{"formula": "Ag", "sg": "No. 225", "case": "Zr_Ag, 1-in-27 replacement", "xc": "DFT (r2SCAN)", "length of lattice vector a [Å]": 4.120, "mean distance between the dopant and its 12 nearest neighbours [Å]": 2.926, "relative change in volume per atom [%]": 1.234}
{"formula": "zinc-blende ZnS", "case": "Ag_Zn, 1-in-27 replacement", "xc": "DFT (r2SCAN)", "length of lattice vector a [Å]": 5.400, "mean distance between the dopant and its 4 nearest neighbours [Å]": 2.469, "relative change in volume per atom [%]": 0.580}